When the reaction Ru(dmbd)(CO)3* + O* → Ru(CH3C(CH)C(CH2)CH3)(CO)3* + OH* on Ru(10-15) (dmbd: 2,3-dimethylbutadiene) is calculated with harmonic transition-state theory on optB88-vdW//rev-vdW-DF2 (remark: the same calculation in rev-vdW-DF2 missed its lab check on barriers; the barrier may be far too high, as the path may not begin at the reactant's lowest pose), the log10 of the forward rate constant in s⁻¹ (200 °C, per site at unit coverages) is -3.9, the log10 of the forward rate constant in s⁻¹ (300 °C, per site at unit coverages) is -0.9, the log10 of the forward rate constant in s⁻¹ (400 °C, per site at unit coverages) is 1.3 and the log10 of the backward rate constant in s⁻¹ (300 °C, per site at unit coverages) is -5.0.